DFT results

SevenNet-0 (machine-learned potential) gives Zn2GaAl3O8 [R-3m] a shear modulus (VRH average) of 82.77 GPa, a Young's modulus E in the Hill approximation of 215.6 GPa, an elastic constant C11 of 314.3 GPa, an elastic constant C12 of 123.6 GPa, an elastic constant C13 of 105.6 GPa and an elastic constant C33 of 338.9 GPa.
PBE+D3(BJ) gives Ga4TeSe3 [P3m1] a shear modulus (VRH average) of 18.19 GPa, a Young's modulus E in the Hill approximation of 45.28 GPa, an elastic constant C11 of 85.77 GPa and an elastic constant C12 of 21.84 GPa.
SevenNet-0 (machine-learned potential) gives rocksalt YP a shear modulus (VRH average) of 45.14 GPa, a Young's modulus E in the Hill approximation of 115.7 GPa, an elastic constant C11 of 179.0 GPa, an elastic constant C12 of 42.95 GPa and an elastic constant C44 of 34.11 GPa.
MACE-MPA-0 (machine-learned potential) gives BaSrHf2O6 [Cmmm] a shear modulus (VRH average) of 93.98 GPa, a Young's modulus E in the Hill approximation of 234.2 GPa, a highest Γ-point phonon frequency of the simulation cell of 760.2 1/cm, a Poisson's ratio (Voigt–Reuss–Hill average) of 0.246, a longitudinal wave speed cL in a polycrystal of 5.992 km s⁻¹ and a S-wave velocity of the polycrystalline material of 3.478 km s⁻¹.
SevenNet-l3i5 (machine-learned potential) predicts that PdPt3Ge4 [Pm] has a shear modulus (VRH average) of 25.13 GPa, a Young's modulus E in the Hill approximation of 70.79 GPa, a highest Γ-point phonon frequency of the simulation cell of 213.8 1/cm, an energy relative to the composition-weighted average of PtGe and PdGe in their Pnma forms of -5.871 meV per atom, a Poisson's ratio (Voigt–Reuss–Hill average) of 0.408 and a longitudinal wave speed cL in a polycrystal of 3.667 km s⁻¹.
MACE-MPA-0 (machine-learned potential) predicts that CrReO4 [P-43m] has a shear modulus (VRH average) of 13.00 GPa, a Young's modulus E in the Hill approximation of 36.14 GPa, an elastic constant C11 of 65.82 GPa, an elastic constant C12 of 49.44 GPa, an elastic constant C44 of 17.72 GPa and a Poisson's ratio (Voigt–Reuss–Hill average) of 0.390.
MACE-MPA-0 (machine-learned potential) predicts that ScNb2VB4 [Amm2] has a shear modulus (VRH average) of 145.8 GPa, a Young's modulus E in the Hill approximation of 365.6 GPa, a Poisson's ratio (Voigt–Reuss–Hill average) of 0.254, a longitudinal wave speed cL in a polycrystal of 8.520 km s⁻¹, a S-wave velocity of the polycrystalline material of 4.893 km s⁻¹ and a θD from elastic constants of 725.9 K.
PET-OMat-S (machine-learned potential) gives GaBP2 [P3m1] a shear modulus (VRH average) of 74.31 GPa, a Young's modulus E in the Hill approximation of 179.3 GPa, an elastic constant C11 of 183.5 GPa, an elastic constant C12 of 50.97 GPa, an elastic constant C13 of 42.15 GPa and an elastic constant C33 of 294.5 GPa.
PET-OMAD-S+D3(BJ) (machine-learned potential) gives Cd2ZnCl6 [C2/m] a shear modulus (VRH average) of 13.07 GPa, a Young's modulus E in the Hill approximation of 33.63 GPa and a Poisson's ratio (Voigt–Reuss–Hill average) of 0.287.
PET-OMat-S (machine-learned potential) predicts that Co2NiRhAg4Cu8 [P4mm] has a shear modulus (VRH average) of 40.08 GPa, a Young's modulus E in the Hill approximation of 109.3 GPa, a highest Γ-point phonon frequency of the simulation cell of 228.5 1/cm and an energy relative to the composition-weighted average of CoNiAg2Cu4 and CoRhAg2Cu4 in their P4/nmm forms of 1.396 meV per atom.
PET-OMAD-S (machine-learned potential) gives In5GaP6 [P31m] a shear modulus (VRH average) of 31.52 GPa, a Young's modulus E in the Hill approximation of 81.58 GPa, a highest Γ-point phonon frequency of the simulation cell of 342.3 1/cm, an energy relative to the composition-weighted average of GaP and InP in their P63mc forms of 5.456 meV per atom, a Poisson's ratio (Voigt–Reuss–Hill average) of 0.294 and an empirically predicted hardness HV of 4.759 GPa.
MACE-MPA-0 (machine-learned potential) gives HfTiSn2S8 [C2/m] a shear modulus (VRH average) of 24.28 GPa, a Young's modulus E in the Hill approximation of 61.93 GPa, a highest Γ-point phonon frequency of the simulation cell of 325.5 1/cm, an energy relative to the composition-weighted average of TiSnS4 and HfSnS4 in their Imma forms of 1.449 meV per atom, a Poisson's ratio (Voigt–Reuss–Hill average) of 0.275 and a longitudinal wave speed cL in a polycrystal of 4.248 km s⁻¹.
DFT-LDA predicts that AgGaTe2 [I-42d] has a shear modulus (VRH average) of 19.84 GPa, a Young's modulus E in the Hill approximation of 53.10 GPa, an elastic constant C11 of 72.65 GPa, an elastic constant C12 of 46.70 GPa, an elastic constant C13 of 46.24 GPa and an elastic constant C33 of 68.57 GPa.
MACE-MPA-0 (machine-learned potential) gives MgZn3S3Te [Amm2] a shear modulus (VRH average) of 20.99 GPa, a Young's modulus E in the Hill approximation of 56.02 GPa, a highest Γ-point phonon frequency of the simulation cell of 294.0 1/cm, an energy relative to the composition-weighted average of Zn4S3Te and Mg4S3Te in their Amm2 forms of -29.38 meV per atom, a Poisson's ratio (Voigt–Reuss–Hill average) of 0.334 and a longitudinal wave speed cL in a polycrystal of 4.599 km s⁻¹.
MACE-MPA-0 (machine-learned potential) gives ScTaGe4 [F222] a shear modulus (VRH average) of 81.99 GPa and a Young's modulus E in the Hill approximation of 205.7 GPa.
PET-OMAD-S (machine-learned potential) predicts that Sc2Ta2GaAs [F222] has a shear modulus (VRH average) of 81.22 GPa and a Young's modulus E in the Hill approximation of 201.2 GPa.
PET-OMAD-S (machine-learned potential) predicts that Cu4Cd2Sn2Te7S [Cm] has a shear modulus (VRH average) of 17.57 GPa, a Young's modulus E in the Hill approximation of 47.20 GPa, a highest Γ-point phonon frequency of the simulation cell of 279.2 1/cm, an energy relative to the composition-weighted average of Cu2CdSnTe4 and Cu2CdSnS4 in their I-42m forms of 11.35 meV per atom, a Poisson's ratio (Voigt–Reuss–Hill average) of 0.343 and a longitudinal wave speed cL in a polycrystal of 3.495 km s⁻¹.
MACE-MPA-0 (machine-learned potential) gives Ti3MoN2 [Imm2] a shear modulus (VRH average) of 91.10 GPa, a Young's modulus E in the Hill approximation of 233.4 GPa, a Poisson's ratio (Voigt–Reuss–Hill average) of 0.281, a longitudinal wave speed cL in a polycrystal of 7.118 km s⁻¹, a S-wave velocity of the polycrystalline material of 3.928 km s⁻¹ and a θD from elastic constants of 560.9 K.
DFT-LDA gives Li3Cl2Br [I4/mmm] a shear modulus (VRH average) of 25.91 GPa, a Young's modulus E in the Hill approximation of 62.74 GPa, an elastic constant C11 of 69.96 GPa, an elastic constant C12 of 21.03 GPa, an elastic constant C13 of 17.09 GPa and an elastic constant C33 of 75.34 GPa.
MEAM (force field) predicts that CoCu3 [Pm-3m] has a shear modulus (VRH average) of 64.29 GPa, a Young's modulus E in the Hill approximation of 169.1 GPa, a highest Γ-point phonon frequency of the simulation cell of 223.0 1/cm, a mixing enthalpy (reference states: Cu and Co, both in space group Fm-3m) of 128.9 meV per atom, a Poisson's ratio (Voigt–Reuss–Hill average) of 0.315 and a longitudinal wave speed cL in a polycrystal of 5.204 km s⁻¹.
PET-MAD-S 1.6+D3(BJ) (machine-learned potential) gives In2Sc5N7 [C2/m] a shear modulus (VRH average) of 136.7 GPa, a Young's modulus E in the Hill approximation of 333.5 GPa, a highest Γ-point phonon frequency of the simulation cell of 651.2 1/cm, a Poisson's ratio (Voigt–Reuss–Hill average) of 0.220, a longitudinal wave speed cL in a polycrystal of 8.185 km s⁻¹ and a S-wave velocity of the polycrystalline material of 4.903 km s⁻¹.
PET-OMAD-S (machine-learned potential) gives Hg2AlIn3Se8 [C2] a shear modulus (VRH average) of 16.19 GPa, a Young's modulus E in the Hill approximation of 41.24 GPa, a highest Γ-point phonon frequency of the simulation cell of 356.9 1/cm and an energy relative to the composition-weighted average of HgIn2Se4 and HgAl2Se4 in their I-4 forms of 2.276 meV per atom.
r2SCAN meta-GGA predicts that SrCaF4 [P4/mmm] has a shear modulus (VRH average) of 38.48 GPa, a Young's modulus E in the Hill approximation of 99.67 GPa, an elastic constant C11 of 129.8 GPa, an elastic constant C12 of 61.67 GPa, an elastic constant C13 of 49.01 GPa and an elastic constant C33 of 150.8 GPa.
MACE-MPA-0 (machine-learned potential) gives Ga5AlN5P [P3m1] a shear modulus (VRH average) of 75.18 GPa, a Young's modulus E in the Hill approximation of 189.0 GPa, an elastic constant C11 of 233.3 GPa, an elastic constant C12 of 78.54 GPa, an elastic constant C13 of 68.04 GPa and an elastic constant C33 of 274.1 GPa.
PET-MAD-S 1.6 (machine-learned potential) gives SnSiGeN4 [Pm] a shear modulus (VRH average) of 67.39 GPa, a Young's modulus E in the Hill approximation of 175.6 GPa, a highest Γ-point phonon frequency of the simulation cell of 1008 1/cm, an energy relative to the composition-weighted average of SnGe2N4 and SnSi2N4 in their Pm forms of -19.51 meV per atom, a Poisson's ratio (Voigt–Reuss–Hill average) of 0.303 and an empirically predicted hardness HV of 10.18 GPa.
SevenNet-0 (machine-learned potential) predicts that Li2Ag2SO [Immm] has a shear modulus (VRH average) of 12.39 GPa, a Young's modulus E in the Hill approximation of 34.16 GPa, a highest Γ-point phonon frequency of the simulation cell of 518.1 1/cm, an energy relative to the composition-weighted average of LiAgO and LiAgS in their I4/mmm forms of 36.51 meV per atom, a Poisson's ratio (Voigt–Reuss–Hill average) of 0.378 and a longitudinal wave speed cL in a polycrystal of 3.853 km s⁻¹.
PET-OMat-S (machine-learned potential) gives TiWO5 [Pmn2_1] a shear modulus (VRH average) of 60.82 GPa, a Young's modulus E in the Hill approximation of 161.7 GPa, a Poisson's ratio (Voigt–Reuss–Hill average) of 0.330, a longitudinal wave speed cL in a polycrystal of 6.627 km s⁻¹, a S-wave velocity of the polycrystalline material of 3.341 km s⁻¹ and a θD from elastic constants of 467.6 K.
PET-MAD-S 1.6 (machine-learned potential) gives InGa2Al3P2N4 [Cm] a shear modulus (VRH average) of 70.89 GPa, a Young's modulus E in the Hill approximation of 180.7 GPa, a highest Γ-point phonon frequency of the simulation cell of 709.7 1/cm, an energy relative to the composition-weighted average of InGa2Al3P6 and InGa2Al3N6 in their P1 forms of 281.2 meV per atom, a Poisson's ratio (Voigt–Reuss–Hill average) of 0.274 and an empirically predicted hardness HV of 10.71 GPa.
SevenNet-0 (machine-learned potential) predicts that YInGa2Al2N6 [Cm] has a shear modulus (VRH average) of 60.89 GPa, a Young's modulus E in the Hill approximation of 160.6 GPa, a highest Γ-point phonon frequency of the simulation cell of 698.4 1/cm, an energy relative to the composition-weighted average of InGaAlN3 and YGaAlN3 in their Cm forms of 8.560 meV per atom, a Poisson's ratio (Voigt–Reuss–Hill average) of 0.319 and a longitudinal wave speed cL in a polycrystal of 6.726 km s⁻¹.
PET-OMat-S (machine-learned potential) gives Sc3Al2N5 [Immm] a shear modulus (VRH average) of 145.8 GPa, a Young's modulus E in the Hill approximation of 355.2 GPa, a highest Γ-point phonon frequency of the simulation cell of 692.3 1/cm, a Poisson's ratio (Voigt–Reuss–Hill average) of 0.218, a longitudinal wave speed cL in a polycrystal of 9.867 km s⁻¹ and a S-wave velocity of the polycrystalline material of 5.926 km s⁻¹.
MACE-MPA-0+D3(BJ) (machine-learned potential) gives In2Ga3AlSb6 [Cm] a shear modulus (VRH average) of 23.32 GPa, a Young's modulus E in the Hill approximation of 60.86 GPa, a highest Γ-point phonon frequency of the simulation cell of 300.1 1/cm, a Poisson's ratio (Voigt–Reuss–Hill average) of 0.305, an empirically predicted hardness HV of 3.522 GPa and a longitudinal wave speed cL in a polycrystal of 3.913 km s⁻¹.
MACE-MPA-0 (machine-learned potential) predicts that PtNiGeSi [Pmn2_1] has a shear modulus (VRH average) of 55.79 GPa and a Young's modulus E in the Hill approximation of 149.0 GPa.